DFT results

Zn₂Ca₃O₅ (#31)
functional: r²SCAN
computed smallest direct band-gap energy E_g,dir: 1.49 eV

CaMn2P2 (I4/mmm)
functional: r2SCAN+rVV10
crystal density: 3.92 g/cc
E_compound − E_competing phases: 62 meV atom⁻¹
atomization energy per atom: 4.18 eV per atom

WTiN₂ (#76)
functional: r²SCAN
ΔH_f: -1.19 eV per atom

KSeO₂F (#62)
functional: r²SCAN
crystal density: 3.19 g/cc
atomization energy per atom: 3.62 eV per atom

MoTi₃ (#223)
functional: r²SCAN
volume per atom: 16.7 Å^3/atom

Bi₃GdO₆ (#2)
functional: r2SCAN+rVV10
net magnetization: 0.00 μB per atom

CrMoGe₄ (#22), double counting: fixed, bands: pbesol, kelvin: 600
functional: PBEsol+DMFT at 600 K with a fixed double counting, paramagnetic
gap in the paramagnetic DMFT spectral function: 0.0 eV
DMFT mass enhancement 1/Z: 1.32
linear specific-heat coefficient γ (DMFT, per f.u.): 4.7 mJ/(mol K²)
largest long-lived local moment along one axis in paramagnetic DMFT: 0.38 μ_B
largest instantaneous local magnetic moment along one axis from DMFT: 2.09 μ_B

Co₃Si₅ (110) (#118)
functional: r²SCAN
surface energy: 0.75 J/m^2